DFT results

monoclinic gallium(III) sulfide [#9] | r2SCAN | per-atom electron population of the occupied Ga(4s) states 1.0 | centroid of the occupied Ga 4s PDOS (E_VBM = 0) -7.59 eV | per-atom electron population of the occupied Ga(4p) states 1.7 | per-atom electron population of the occupied S(3p) states 4.6 | centroid of the occupied S 3p PDOS (E_VBM = 0) -2.61 eV
La2AgGeSe5 [#36] | r2SCAN+rVV10 | zz component of the Ag electric-field-gradient tensor in its principal axis system 4.31 ×10²¹ V/m² | Ag quadrupolar asymmetry parameter ηQ 0.74 | zz component of the Ge electric-field-gradient tensor in its principal axis system -4.25 ×10²¹ V/m² | Ge quadrupolar asymmetry parameter ηQ 0.88 | magnitude of CQ(Ge) 20.2 MHz | highest nuclear quadrupole resonance frequency of germanium 3.14 MHz
MnFeCoAl [F-43m] | r2SCAN | shortest Fe–Al bond length 2.49 angstrom | shortest Mn–Co bond length 2.49 angstrom | shortest Mn–Fe bond length 2.49 angstrom
ScZrGe [#139] | r2SCAN | ρλ along the worst axis 28.1 ×10⁻¹⁶ Ω m²
Mo4Rh2Ir3 [#12] | r2SCAN | shortest Mo–Ir bond length 2.68 angstrom | smallest molybdenum–molybdenum separation d_min 2.69 angstrom | shortest Mo–Rh bond length 2.69 angstrom | shortest Rh–Ir bond length 2.73 angstrom
orthorhombic M-type lanthanum hexaferrite | r2SCAN+U | volume per atom 11 Å³ per atom
Mg8V5O16 [P1] | HSE06 | calculated VBM–CBM gap 2.0 eV
TaPd2Pt [#139] | r2SCAN | volume-normalized absorption cross section of a small nanosphere in water (400–700 nm) 5.9 μm²/μm³ | volume-normalized absorption cross section of a small nanosphere in water (700–1350 nm) 3.7 μm²/μm³
Sc3ZrC2Sb2 [#156] | r2SCAN | plasma frequency ωp 4.35 eV | Fermi-surface rms average of vF 4.93 ×10⁵ m/s | ρ0λ product 15.2 ×10⁻¹⁶ Ω m² | min. plasma freq. 2.23 eV | maximum plasma energy ħω_p 5.09 eV | best-axis ρλ 11.9 ×10⁻¹⁶ Ω m²
Cr2Pt8P [#123] | r2SCAN | ΔEf -0.4 eV atom⁻¹
AlW3O8 [#2] | r2SCAN+U | zz component of the Al electric-field-gradient tensor in its principal axis system 0.59 ×10²¹ V/m² | Al quadrupolar asymmetry parameter ηQ 0.28 | magnitude of CQ(Al) 2.10 MHz | highest nuclear quadrupole resonance frequency of aluminum 0.621 MHz
Na2SrCeF8 [I-4m2] | r2SCAN | shortest Ce–F bond length 2.28 angstrom | shortest Na–F bond length 2.44 angstrom | shortest Sr–F bond length 2.46 angstrom
Sr2ZnAl7 [#115] | r2SCAN | Re εr at 633 nm wavelength 5.5 | Im(ε) at 633 nm 33
Sc2Re3Si4 [P41212] | r2SCAN | average net Bader charge per Sc atom 1.55 e | average net Bader charge per Re atom -0.77 e | average net Bader charge per Si atom -0.20 e
Ca3Ni2Si4 [C2/m] | r2SCAN | wavelength of the reflectance dip 420 nm | reflectance at the dip 32 %
LaMg2InGa [#107] | r2SCAN | calculated VBM–CBM gap 0.0 eV